Crystal  Symmetry  Case  expt.  Method  Result
PdAuSn8  C222, #21  -  -  r2SCAN  lattice constant a 6.500 Å; lattice constant b 11.84 Å; lattice constant c 6.457 Å; density 8.375 g/cm³; mean distance to the nearest neighbour 2.819 Å; shortest distance from Pd to its first shell of neighbours 2.799 Å
TmMn3Cd2  P6/mmm, #191  -  -  PBE  lattice constant a 9.166 Å; lattice constant c 4.667 Å
Y2Bi2Se3Te3  Cm, #8  biaxially strained by -1.5% in the (100) plane  -  r²SCAN+D3(BJ)  lattice constant a 20.53 Å; lattice constant b 4.177 Å; lattice constant c 7.227 Å; density 6.559 g/cm³; mean distance to the nearest neighbour 2.913 Å; shortest distance from Te to its first shell of neighbours 2.974 Å
AlBiFe2O6  R3, #146  -1.5% axial strain in the [0001] direction  -  PBEsol  lattice constant a 5.219 Å; lattice constant c 13.65 Å; density 6.865 g/cm³; mean distance to the nearest neighbour 1.964 Å; shortest distance from O to its first shell of neighbours 1.909 Å; longest distance from O to its first shell of neighbours 2.124 Å
Sm2Co3C6  Cmmm, #65  -  -  PBE  lattice constant a 7.610 Å; lattice constant b 8.654 Å; lattice constant c 3.470 Å
InGaAl2O6  R3, #146  biaxially strained by -0.5% in the (0001) plane  -  PBE  lattice constant a 5.044 Å; lattice constant c 13.54 Å; density 5.588 g/cm³; mean distance to the nearest neighbour 1.921 Å; shortest distance from Al to its first shell of neighbours 1.882 Å; longest distance from Al to its first shell of neighbours 2.007 Å
Co3NiSi8  I4/mmm, #139  biaxially strained by +1% in the (001) plane  -  PBE  lattice constant a 5.441 Å; lattice constant c 10.61 Å; density 4.866 g/cm³; mean distance to the nearest neighbour 2.331 Å; shortest distance from Co to its first shell of neighbours 2.328 Å; longest distance from Co to its first shell of neighbours 2.331 Å
Mo5CrN6  C2/m  -2% biaxial strain in the (001) plane  -  PBEsol  lattice constant a 14.31 Å; lattice constant b 2.756 Å; lattice constant c 5.622 Å; density 9.227 g/cm³; mean distance to the nearest neighbour 2.091 Å; shortest distance from Mo to its first shell of neighbours 2.092 Å
WGeSiO6  P2, #3  biaxially strained by -1% in the (001) plane  -  PBE  lattice constant a 4.641 Å; lattice constant b 6.388 Å; lattice constant c 5.354 Å; density 4.321 g/cm³; mean distance to the nearest neighbour 1.702 Å; shortest distance from Si to its first shell of neighbours 1.635 Å
L12 Fe3Al  -  FM state  Fe3Al (DO3, Fm-3m): density 6720 kg/m³ (nominal Fe3Al, alloy listed with about 2.5 wt% Cr and 1 wt% Nb)  PBEsol  lattice constant a 3.613 Å; density 6.847 g/cm³; mean distance to the nearest neighbour 2.555 Å
FeB2N3  R32, #155  non-spin-polarized  -  PBEsol  lattice constant a 4.469 Å; lattice constant c 18.27 Å; density 3.766 g/cm³; mean distance to the nearest neighbour 1.510 Å
Hg2STe  P3m1, #156  -  -  r2SCAN  lattice constant a 4.429 Å; lattice constant c 14.47 Å; density 7.576 g/cm³; mean distance to the nearest neighbour 2.665 Å; shortest distance from Te to its first shell of neighbours 2.794 Å; longest distance from Te to its first shell of neighbours 2.843 Å
Fe3CoB4  Pm, #6  -  -  r2SCAN  lattice constant a 3.986 Å; lattice constant b 2.938 Å; lattice constant c 5.440 Å; density 7.030 g/cm³; mean distance to the nearest neighbour 1.954 Å; β of the conventional cell 91.01 °
Ti2Sn3O10  Cmmm  -  -  PBE  lattice constant a 6.723 Å; lattice constant b 6.733 Å; lattice constant c 15.66 Å; density 5.735 g/cm³; mean distance to the nearest neighbour 2.003 Å; shortest distance from Sn to its first shell of neighbours 2.059 Å
InGa3O6  R3, #146  biaxially strained by -1.6% in the (0001) plane  -  PBEsol  lattice constant a 5.053 Å; lattice constant c 13.88 Å; density 6.814 g/cm³; mean distance to the nearest neighbour 1.941 Å; shortest distance from O to its first shell of neighbours 1.915 Å; longest distance from O to its first shell of neighbours 2.253 Å
GaAl2N3  P-3m1, #164  -  -  PBEsol  lattice constant a 2.903 Å; lattice constant c 7.116 Å; density 5.296 g/cm³; mean distance to the nearest neighbour 2.042 Å; shortest distance from Ga to its first shell of neighbours 2.090 Å; longest distance from Ga to its first shell of neighbours 2.090 Å